Simulation summary

Q: What does TASK give for Cr5B3 (space group I4/mcm) (+1.12% shear strain between [001] and [100])?
A: The calculated electronic band gap is 0.00 eV.
Experiment gives unstrained Cr5B3 (I4/mcm) a band gap of 0 eV (metallic, no gap).

Task: estimate the vdW-DF-C09 result for BaIr₂Ga₅ (space group Immm, no. 71) (under +4.5% shear between [001] and [100]).
Answer: calculated electronic band gap 0.00 eV

Task: estimate the HSE result for Hf₄MnFe₃ (space group P4/mmm, no. 123) (pressure: 2 GPa).
Answer: calculated electronic band gap 0.00 eV

Q: What does HSE12s give for Zr₂Pt₂S₇Se (space group Cm, no. 8) (pressure: 4 GPa)?
A: The calculated electronic band gap is 1.12 eV.

Task: estimate the MS2 result for ThCr2Si2-type BaRh₂As₂.
Answer: calculated electronic band gap 0.00 eV

Q: What does HSE give for dicobalt nitride (space group P4₂/mnm, no. 136)?
A: The calculated electronic band gap is 0.00 eV.

Q: What does r²SCAN give for Co₇SnAl₄ (space group P-3m1, no. 164)?
A: The calculated electronic band gap is 0.00 eV.

Q: What does r²SCAN give for BaTeF₆ (space group C2/m, no. 12)?
A: The calculated electronic band gap is 4.83 eV.

Q: What does M06-SX give for C₁₄H₂₂CuN₄ (space group P-1, no. 2) (pressure: 0.5 GPa)?
A: The calculated electronic band gap is 3.90 eV.

Task: estimate the RS-DDH result for Li₂Ga₂SiS₆ (space group Cc, no. 9).
Answer: calculated electronic band gap 4.17 eV

Task: estimate the PBEsol+D3 result for ordered NaBr₀.₅I₀.₅ (space group Imma, no. 74).
Answer: calculated electronic band gap 3.70 eV

Task: estimate the B3LYP result for Au₂InGaSe₂Te₂ (space group C2, no. 5).
Answer: calculated electronic band gap 0.46 eV

Q: What does GW (G0W0 from HSE06) give for Al₆P₃AsSb₂ (space group P3m1, no. 156) (constrained to the Ga₆P₃AsSb₂ lattice)?
A: The calculated electronic band gap is 1.17 eV.

Q: What does HSE06+D3(BJ) give for Nb₃PtS₈ (space group P-3m1, no. 164)?
A: The calculated electronic band gap is 0.00 eV.

Q: What does WC give for CrAl (space group Fd-3m, no. 227) (+3% isotropic strain within the (110) plane)?
A: The calculated electronic band gap is 0.30 eV.

Task: estimate the GW (G0W0 from PBE) result for Sc2O3 (space group Pbca).
Answer: calculated electronic band gap 6.05 eV
Measurements on Sc2O3 (cubic, Ia-3) find a band gap of 6.0 eV.